First-principles data

We ran r²SCAN+SOC + Boltzmann transport with a constant mean free path on LiRhIn2 [No. 225] (r2SCAN structure) (remark: the same calculation in r2SCAN missed its lab check) and found that its ordinary weak-field Hall coefficient at 295 K (negative if electron-like) is 0.793 ×10⁻¹⁰ m³/C.
When the reaction CH3C(CH)(CH3)NH2* → CH3C(C)(CH3)NH2* + H* on Rh(111) is calculated with r²SCAN+rVV10//rev-vdW-DF2 (remark: the same calculation in rev-vdW-DF2 missed its lab check; the slab's lower magnetic state isn't used), the activation barrier from the adsorbed reactant is 0.29 eV.
When a Cl atom (bonded to Si, and to Ti of the surface; one of 2 alike) of intact adsorbed SiHCl3 on TiSi2(001) (Strukturbericht C54, clean surface) (coverage 0.64 per nm²) is calculated with RPBE ΔSCF on r²SCAN+rVV10 geometries (remark: not checked against measurements; the thin slab distorts; the surface is metastable, as it has a lower form; at best metastable, as a reacted form is lower), the core-level Cl 2p3/2 binding-energy shift (relative to Cl bonded to Si in gaseous SiHCl3, after adding the adsorbate-free surface's work function) is -1.90 eV.
When an In atom (bonded to 5 O; 3.22 Å from the defect) at interstitial H (charge -1; as H on metal; nearest metals Ga at 1.7 Å, In at 2.0 Å, In at 2.4 Å, In at 3.2 Å and Ga at 3.4 Å) in low-density amorphous structure of InGaZnO4 at 4.75 grams per cubic centimetre is calculated with HSE06 on r²SCAN geometries (remark: such values missed their lab check, which had only other elements; a learned potential made the glass; usually not the lowest form at this charge), the quadrupole coupling C_Q of ¹¹⁵In is -103 MHz.
When a short-circuited Rh(111)/Hf0.5Zr0.5O2(111)/Rh(111) capacitor with the film in the ferroelectric Pca2_1 phase (6 cation planes thick, ordered alloy, fcc Rh strained to fit the film, abrupt single-domain model, polarization counted from cubic fluorite, polarized from bottom to top, with one O vacancy just under cation plane 2 from the bottom (by its place in the cubic fluorite), on a site that is fourfold in the bulk, one per 45 Å², neutral cell, planes counted from the interface that the polarization points away from) is calculated with r²SCAN+rVV10 (remark: not checked against measurements; the defect is spread over several sites), the out-of-plane polar cation-anion offset in cation plane 1 is -0.18 Å, the out-of-plane polar cation-anion offset in cation plane 2 is 0.12 Å, the out-of-plane polar cation-anion offset in cation plane 3 is 0.18 Å, the out-of-plane polar cation-anion offset in cation plane 4 is 0.19 Å, the out-of-plane polar cation-anion offset in cation plane 5 is 0.19 Å and the out-of-plane polar cation-anion offset in cation plane 6 is 0.25 Å.
When the reaction O-H* + RuCpEt(CO)2 → O-RuEt(CO)2* + CpH (RuCpEt(CO)2 = dicarbonyl(cyclopentadienyl)(ethyl)ruthenium) at a full inhibitor layer of (dimethylamino)trimethylsilane (bound by SiMe3(NMe2) + H* → SiC3H9* + C2H7N; 2.8 per nm²), less one molecule per cell, on amorphous SiO2 with 4.1 OH/nm² (1.45 nm² cell) is calculated with optB88-vdW//r²SCAN+rVV10 (remark: not checked against measurements; one patch of a glass that a learned potential made; the slab has a lower form), the transition-state energy (relative to the separated reactants) is 0.79 eV, the activation barrier (from the adsorbed state) is 1.74 eV, the shift of the transition-state energy by the inhibitor (inhibited less uninhibited surface, each at its best site) is 0.66 eV, the reaction energy (from the separated reactants to the adsorbed products) is 0.33 eV and the reaction energy (from the separated reactants to the separated products) is 1.22 eV.
We ran ωB97M-V/SMD//B3LYP-D4 on the reaction GeH2(GeH3)-GeH3 + OH⁻ (Ge-Ge cleavage, aqueous, Ge cluster model) (3 further explicit waters, etchant at 1 mol/L, direct path with no adduct) (remark: this method missed its lab check; the vibrations don't confirm a saddle) and found that its Gibbs energy of the first transition state relative to the separated reactants (Ge-O forms, Ge-Ge breaks and H transfer, 25 °C) is 87.0 kJ/mol.
We ran harmonic transition-state theory on optB88-vdW//rev-vdW-DF2 on the reaction Ru(C6H6)(chd)* → Ru(cyclo[CCHCHCHCHCH])(chd)* + H* on Ru(0001) precovered with 3.8 CO per nm² (1.59 nm² cell, chd: 1,3-cyclohexadiene) (remark: the same calculation in rev-vdW-DF2 missed its lab check on clean surfaces' barriers) and found that its log10 of the forward rate constant in s⁻¹ (200 °C) is 4.8, its log10 of the forward rate constant in s⁻¹ (300 °C) is 6.4, its log10 of the forward rate constant in s⁻¹ (400 °C) is 7.4 and its log10 of the backward rate constant in s⁻¹ (300 °C, per site at unit coverages) is -13.8.
When outward diffusive transport of H at the mixed Al–Rh termination of RhAl(110) (1.3 H atoms/nm², from its most stable site up to 2.15 Å deep to that on the surface, no tunneling) is calculated with RPBE + harmonic transition-state theory on rescaled rev-vdW-DF2 geometries and vibrations (remark: not checked against measurements), the log10 of the rate constant in s⁻¹ (200 °C) is 13.0, the log10 of the rate constant in s⁻¹ (300 °C) is 13.1 and the log10 of the rate constant in s⁻¹ (400 °C) is 13.1.
We ran PBE0-D4//rev-vdW-DF2 on solid Ti(C6H8N)(NMe2)2Cl (C6H8N has SMILES Cc1ccc(C)[n-]1) (molecular crystal, space group P21/c, 4 formula units per primitive cell) (remark: the same calculation in rev-vdW-DF2 missed its lab check on differences between like compounds) and found that its static sublimation energy (no vibrations) is 96.8 kJ/mol, its sublimation enthalpy at 298 K (estimated as the static energy minus 2RT) is 91.9 kJ/mol and its D4 dispersion part of the static sublimation energy is 93.6 kJ/mol.
We ran LAK on the O vacancy in Ru(0001)/a-SiO2/Ru(0001) with Δn_O = +1.1 nm⁻² (3.8 Å from the electrode's outer plane at interface 2, in the amorphous SiO2, at a site bonded to 2 Si, 10.5×10¹³ per cm²) (remark: one site in one model; not checked against measurements) and found that its formation energy at the electrode's Fermi level (against O2 molecules) is 5.85 eV, its scavenging energy to move this site's O into the electrode (negative if favourable) (between the electrode's inner atoms) is 6.71 eV and its energy to move this site's O to the nearer interface (negative if favourable) is 2.98 eV.
When the N_O defect in a-In-Ga-Zn-O with a cation ratio of In:Ga:Zn = 4:2:3 (at an O site originally bonded to Ga at 1.85 Å, In at 2.09 Å, In at 2.14 Å, Fermi level at the conduction band minimum, against ½N2 and ½O2) is calculated with HSE06 (relaxed in HSE06) (remark: a learned potential made the glass; not checked against measurements, and a related check on crystals missed; one site in one model), the formation energy (charge +1) is 5.78 eV and the formation energy (charge 0) is 4.61 eV.
We ran r²SCAN-D4//ωB97X-D3(BJ) on the gas-phase dissociative electron attachment e⁻ + WF5(SMe) → WF5 + SMe⁻ (remark: not checked against measurements) and found that its thermochemical threshold energy at 0 K is 0.95 eV.
We ran r2SCAN meta-GGA on a Ga substitutional on Y in rhombohedral YOF and found that its Bader charge of the Ga atom (defect charge 0) is 1.92 e and its Bader charge of the Ga atom (defect charge -2) is 0.81 e.
When the reaction MgI2* → Mg vacancy + MgI2(g) at a top Mg atom (originally bonded to 5 Cl) on MgCl2(10-14) slab (1.56 nm² cell) is calculated with HSE06-D3(BJ)//r²SCAN+rVV10 (remark: not checked against measurements), the desorption energy of the etch product is 3.30 eV.
When Pca2₁ HfO2 with 6.25% Y on cation sites, compensated by vacancies on 1.56% of O sites ((111) film at 0% biaxial strain, one quasi-random Hf30Y2O63 cell) is calculated with DFT-LDA (remark: not checked against measurements), the mean static permittivity (at fixed strain) is 21.2, the static permittivity normal to the film (at fixed strain) is 21.0, the mean optical permittivity is 5.09, the static permittivity along the long axis a (at fixed strain) is 18.9, the static permittivity along b (at fixed strain) is 23.0 and the static permittivity along the polar axis c (at fixed strain) is 21.8.
We ran BEEF-vdW on rescaled rev-vdW-DF2 geometries on germanium replacing one host atom in the outermost plane of the molybdenum (100) surface (remark: the same calculation in rev-vdW-DF2 missed its lab check on pure metals) and found that its substitution energy (Ge taken from solid Ge, Mo returned to solid Mo) is -1.71 eV and its segregation energy (from the like site 4.6 Å deep, negative if this site is favored) is -2.15 eV.
We ran rev-vdW-DF2 on AlH(iPr-amd) adsorbed on Cu(111) (iPr-amd: N,N'-diisopropylacetamidinate) and found that its shortest bond from adsorbate Al to surface Cu is 2.45 Å, its shortest bond from adsorbate H to surface Cu is 1.65 Å, its Al-C bond length within the adsorbate is 2.35 Å, its longest C-C bond length within the adsorbate is 1.53 Å, its longest Al-N bond length within the adsorbate is 1.94 Å and its longest C-N bond length within the adsorbate is 1.46 Å.
We ran r²SCAN+rVV10 on a free-standing HfO2 slab (parent phase: polar orthorhombic Pca21, orientation: (011), cation layers: 4) (polar axis c, 1×2 cell, with 1 × (O²⁻ added on the positive face and O²⁻ taken off on the negative face) per 74 Å² cell, faces named by its polarization as cut) (remark: not checked against measurements; the film left that phase as it relaxed, and what it became depends on the search) and found that its excess stress per face along the cell's 5.22 Å edge (positive if tensile) is -2.56 N/m, its excess stress per face perpendicular to the cell's 5.22 Å edge (positive if tensile) is 3.39 N/m and its magnitude of the shear excess stress per face along the cell's 5.22 Å edge is 0.25 N/m.
When the exchange reaction Ga(CH3)3(g) + SiH2Cl2(g) → Ga(CH3)2Cl(g) + SiH2ClCH3(g) is calculated with transition-state theory with Eckart tunneling on ωB97M-V//ωB97X-D3(BJ) (remark: not checked against measurements), the log10 of the reaction probability per collision (100 °C, high-pressure limit) is -19.1, the log10 of the reaction probability per collision (200 °C, high-pressure limit) is -16.3, the log10 of the reaction probability per collision (300 °C, high-pressure limit) is -14.4 and the log10 of the reaction probability per collision (400 °C, high-pressure limit) is -13.0.
We ran TASK on interstitial H near the interfaces of the Hf0.5Zr0.5O2/SiO2/Si(001) structure (2.8 Å into the amorphous SiO2 from interface 3, the second interface of SiO2 with Hf0.5Zr0.5O2, bonded to 1 O at charge +1, bonded to 1 Si at charge -1) (remark: one site in one model; shallow levels aren't counted; includes a wider rearrangement of the stack) and found that its stable charge with the Fermi level at the VBM of Si is 1 e and its stable charge with the Fermi level at the CBM of Si is -1 e.
When the etch step *IrF5 + *F → IrF6(g) (the Ir is an adatom, and takes F from the terrace) on Ir(111) + 3.9 F nm⁻² (terrace) (1.02 nm² cell) is calculated with rev-vdW-DF2//r²SCAN+rVV10 (remark: not checked against measurements), the reaction energy (to the adsorbed product in its lowest form found) is 0.34 eV.
When the reaction O-H* + HBpin → O-B(pin)* + H2 (HBpin = pinacolborane) on amorphous Al2O3 with 7.2 OH/nm² (1.11 nm² cell) is calculated with r²SCAN+rVV10 (remark: one patch of a glass that a learned potential made; other bonds change too; the slab has a lower form), the Bader charge of the reacting B atom at the transition state is 2.33 e.
We ran HSE06 on r²SCAN+rVV10 geometries on polar orthorhombic (space group No. 29) Hf0.5Zr0.5O2 co-substituted with Al (12.5% of cation sites) and Ge (6.25% of cation sites) plus compensating O-site vacancies (3.12% of O sites) (stress-free, one quasi-random Hf13Zr13Al4Ge2O62 cell, lowest unconstrained path found for polarization reversal in 32 formula units) (remark: not checked against measurements; the polar phase is strongly distorted; the path passes a structure below both polar states) and found that its switching barrier is 3.0 meV per formula unit.